Q: What does DFT-LDA give for Cd3MgSe4 [C2/m]?
A: The calculated energy gap is 0.00 eV.

Q: What does HSE06 hybrid DFT give for TiPtCu4 [F-43m]?
A: The volume per atom is 12.8 Å^3/atom.

Task: estimate the PBEsol+DMFT result for VNiAs [P-62m].
Answer: largest paramagnetic-state d-shell local moment at long times 0.884 μB, maximum equal-time d-shell moment 2.117 μB and effective mass enhancement 1.780

Task: estimate the TPSSh result for YAlCO [P63mc].
Answer: calculated direct gap E_g,dir 2.848 eV

Q: What does DFT (PBEsol) give for CaSe3Sn2 [P-3m1]?
A: The second-order elastic constant C33 is 82.32 GPa, the second-order elastic constant C44 is 46.18 GPa, the ν (Hill average) is 0.264, the polycrystalline P-wave velocity is 4.193 km s⁻¹, the isotropic aggregate V_S is 2.375 km s⁻¹ and the elastic-constant Debye temperature T_D is 264.0 K.

Task: estimate the r2SCAN meta-GGA result for La3MgO [Pm-3m].
Answer: bulk modulus K 58 GPa

Task: estimate the DFT (PBEsol) result for In2Al3P3As2 [R3m] (remark: without LO-TO splitting).
Answer: highest optical phonon frequency at Γ 439 1/cm

Task: estimate the AM05 result for Pb4SSeTe2 [R3m].
Answer: effective mass of electrons 0.72 m₀

Q: What does PET-OMat-S (machine-learned potential) give for GeLa2Ni8Si [Immm]?
A: The bulk modulus K is 133 GPa.

Q: What does rev-vdW-DF2 give for IrNaS2 [P-3m1]?
A: The volume per atom is 18.2 Å^3/atom.

Task: estimate the GFN1-xTB (tight binding) result for Ga2InP3 [I-4m2] (-1.2% (001) biaxial strain).
Answer: strain energy per atom 2.156 meV per atom and average of the two in-plane principal stresses (tension taken as positive) -1.246 GPa

Q: What does PET-OMat-S (machine-learned potential) give for Y10PN [P2/m] (+2% biaxial strain in the (001) plane)?
A: The lowest zone-centre optic mode frequency (negative when imaginary) is 36.06 1/cm.